Simulation summary

Task: estimate the r²SCAN + T-matrix and Boltzmann transport result for C on the O site in beta-Ga2O3 (three-coordinate oxygen site bonded to two tetrahedral gallium atoms, charge-neutral, carbon displaced from the site on relaxation, 1 × 10²⁰ defects per cm³) (remark: this method missed its lab check).
Answer: mean phonon-defect scattering rate from the force-constant change alone (1.5 THz) 0.99 ns⁻¹, mean phonon-defect scattering rate from the force-constant change alone (2 THz) 4.9 ns⁻¹, mean phonon-defect scattering rate from the force-constant change alone (3 THz) 15 ns⁻¹, mean phonon-defect scattering rate from the force-constant change alone (4 THz) 65 ns⁻¹ and mean phonon-defect scattering rate from the force-constant change alone (6 THz) 83 ns⁻¹

Q: What does PBEsol (partly with r²SCAN force constants) + T-matrix and Boltzmann transport give for Gd on the C site in 3C-SiC [F-43m] (off-centre Gd configuration, q = +3, n_def = 1 × 10^20 cm^-3, phonon–electron scattering omitted) (remark: the same calculation in r2SCAN missed its lab check on dopants that give free carriers; the defect's scattering is probably a little low; from a small supercell, whose images affect the defect strongly)?
A: The mean phonon-defect scattering rate from the force-constant change alone (2 THz) is 0.60 ns⁻¹, the mean phonon-defect scattering rate from the force-constant change alone (3 THz) is 5.7 ns⁻¹, the mean phonon-defect scattering rate from the force-constant change alone (4 THz) is 150 ns⁻¹, the mean phonon-defect scattering rate from the force-constant change alone (6 THz) is 150 ns⁻¹, the mean phonon-defect scattering rate from the force-constant change alone (8 THz) is 210 ns⁻¹ and the mean phonon-defect scattering rate from the force-constant change alone (12 THz) is 200 ns⁻¹.